surface reaction IrF₆(ads) + H(ads) → IrF₅(ads) + HF(ads) on Ir(211); r2SCAN+rVV10//rev-vdW-DF2 (remark: the same calculation in rev-vdW-DF2 missed its lab check; only an estimate, as no saddle converged); barrier height from the separately adsorbed reactants: 1.19 eV
reaction of adsorbed Al(CH₃)₃Cl with adsorbed Rh(PF₃)₂ to form adsorbed Rh(CH₃)(PF₃)₂ and Al(CH₃)₂Cl on Rh(211); rev-vdW-DF2 (remark: this method missed its lab check; a pose with a barely broken bond is lower; only an estimate, as no saddle converged); barrier height from the separately adsorbed reactants: 0.83 eV
reaction Ti(N(CH3)2)3(Cp)* + H* → Ti(N(CH3)2)2(Cp)* + HN(CH3)2* on Al-terminated γ-TiAl(110); optB88-vdW//rev-vdW-DF2 (remark: the same calculation in rev-vdW-DF2 missed its lab check; only an estimate, as no saddle converged); barrier height from the separately adsorbed reactants: 1.33 eV
the reaction CH3C(CH)C(CH3)CHO* + O* → CH3C(C)C(CH3)CHO* + OH* on Ru(10-15); rev-vdW-DF2 (remark: this method missed its lab check); barrier height from the separately adsorbed reactants: 1.17 eV
surface reaction MoHO₂Br(ads) + H(ads) → MoO₂Br(ads) + H₂(ads) on Mo(110); RPBE//rev-vdW-DF2; barrier height from the separately adsorbed reactants: 1.12 eV
formation of SiH₃SiH₂SiH₂* and HCl* from Si₃H₈* and Cl* on the Si-terminated (011) facet of MnP-type RhSi (b < a < c setting); optB88-vdW//rev-vdW-DF2 (remark: the same calculation in rev-vdW-DF2 missed its lab check; only an estimate, as no saddle converged); barrier height from the separately adsorbed reactants: 1.20 eV
HBr* + O* → OH* + Br* step on the Si-terminated (112) facet of tetragonal MoSi₂; r2SCAN+rVV10//rev-vdW-DF2 (remark: the same calculation in rev-vdW-DF2 missed its lab check; the surface itself rearranges; the top lies below the separated reactants or products); barrier height from the separately adsorbed reactants: -0.11 eV
reaction AlH(CH₃)₂Cl* + RuCl₃* → Ru(CH₃)Cl₃* + AlH(CH₃)Cl* on the Al-terminated RuAl(100) surface; r2SCAN+rVV10//rev-vdW-DF2 (remark: the same calculation in rev-vdW-DF2 missed its lab check; a bond is so stretched that an adsorbate may be little more than its pieces; the barrier may be too low, as DFT didn't follow the whole path; a lower minimum lies just before the saddle); barrier height from the separately adsorbed reactants: 0.27 eV
reaction Cu(P(CH3)3)(Cp)* + O* → Cu(cyclo[CCHCHCHCH])(P(CH3)3)* + OH* on Cu(111); rev-vdW-DF2 (remark: this method missed its lab check; a lower minimum lies just before the saddle); barrier height from the separately adsorbed reactants: 0.26 eV
the reaction Si3H8* + Cl* → SiH3SiH2SiH2* + HCl* on Si-terminated CoSi2(111); optB88-vdW//rev-vdW-DF2 (remark: the same calculation in rev-vdW-DF2 missed its lab check; an adsorbed state has a lower form, perhaps behind a barrier; a lower path, on which other bonds change too, may exist; a lower minimum lies just before the saddle; DFT didn't follow the whole path); barrier height from the separately adsorbed reactants: 1.13 eV
elementary step Si₂H₆* + F* → SiH₃SiH₂* + HF* on C49-phase TiSi₂(021) with Si termination (axis order a < c < b); RPBE//rev-vdW-DF2 (remark: a lower path, on which other bonds change too, may exist); barrier height from the separately adsorbed reactants: 1.31 eV
reaction Sc(MeCp)2* + H* → Sc(MeCp)* + MeCpH* on Al/Sc-terminated Al3Sc(111), MeCpH: 1-methylcyclopentadiene; r2SCAN+rVV10//rev-vdW-DF2 (remark: the same calculation in rev-vdW-DF2 missed its lab check; the surface itself rearranges; only an estimate, as no saddle converged); barrier height from the separately adsorbed reactants: 1.59 eV
surface reaction CH₃CH(ads) + O(ads) → CH₃C(ads) + OH(ads) on Co(0001); rev-vdW-DF2 (remark: this method missed its lab check); barrier height from the separately adsorbed reactants: 1.06 eV
surface reaction IrCl₃(ads) + H(ads) → IrCl₂(ads) + HCl(ads) on Si-terminated IrSi(011) (lattice parameters b < a < c); r2SCAN+rVV10//rev-vdW-DF2 (remark: the same calculation in rev-vdW-DF2 missed its lab check; a bond is so stretched that an adsorbate may be little more than its pieces; a lower path, on which other bonds change too, may exist); barrier height from the separately adsorbed reactants: 1.25 eV
reaction Ti(CH₃)Cl₂* + AlH₃Cl* → TiH(CH₃)Cl₂* + AlH₂Cl* on the Al-terminated Al₃Ti(110) surface; optB88-vdW//rev-vdW-DF2 (remark: the same calculation in rev-vdW-DF2 missed its lab check); barrier height from the separately adsorbed reactants: 0.27 eV
reaction Al(CH₃)₂Cl* + TaBr₅* → Al(CH₃)₂BrCl* + TaBr₄* on the Al-terminated Al₃Ta(110) surface; r2SCAN+rVV10//rev-vdW-DF2 (remark: the same calculation in rev-vdW-DF2 missed its lab check; further bonds break past the saddle); barrier height from the separately adsorbed reactants: 0.96 eV